| compound | space group | case | functional | HSE06+SOC band gap of the bands used [eV] |
|---|---|---|---|---|
| Ga2GeTe | I-42d | - | r2SCAN's bands fitted to HSE06's (with spin-orbit coupling) | 1.00 |
| calcium iridium phosphide (CaIr2P2) | P3221 | - | r2SCAN's bands fitted to HSE06's (with spin-orbit coupling) | 0.60 |
| magnesium cadmium telluride (Mg3CdTe4) | P-43m | - | r2SCAN's bands fitted to HSE06's (with spin-orbit coupling) | 2.47 |
| SiTe2 | C2/c | - | r2SCAN's bands fitted to HSE06's (with spin-orbit coupling) | 1.08 |
| CdGaPS | R3m | - | r2SCAN's bands fitted to HSE06's (with spin-orbit coupling) | 2.30 |
| BaCaSn | Pnma | temperature: 300, bands: hse06, carriers: electrons, doping: 19 | r2SCAN's bands fitted to HSE06's (with spin-orbit coupling) | 0.58 |
| Ag2ZnSiSe3S | Cm | - | r2SCAN's bands fitted to HSE06's (with spin-orbit coupling) | 1.51 |
| SrGeOSe2 | P212121 | - | r2SCAN's bands fitted to HSE06's (with spin-orbit coupling) | 3.35 |
| Cd4ZnSe5 | I-4 | temperature: 900, bands: hse06, carriers: electrons, doping: 19 | r2SCAN's bands fitted to HSE06's (with spin-orbit coupling) | 1.48 |
| ilmenite TiSnO3 | - | - | r2SCAN's bands fitted to HSE06's (with spin-orbit coupling) | 1.71 |
| Zn2SnGeP4 | I-4 | - | r2SCAN's bands fitted to HSE06's (with spin-orbit coupling) | 1.86 |
| potassium gallium antimonide (KGaSb4) | Pnma | - | r2SCAN's bands fitted to HSE06's (with spin-orbit coupling) | 0.71 |
| ZnBe2Se3 | Cc | - | r2SCAN's bands fitted to HSE06's (with spin-orbit coupling) | 3.39 |
| tin selenide (Sn2Se3) | Pnma | - | r2SCAN's bands fitted to HSE06's (with spin-orbit coupling) | 0.46 |
| chalcopyrite CdSnP2 | I-42d | - | r2SCAN's bands fitted to HSE06's (with spin-orbit coupling) | 1.24 |
| CdP2 | I4122 | - | r2SCAN's bands fitted to HSE06's (with spin-orbit coupling) | 1.39 |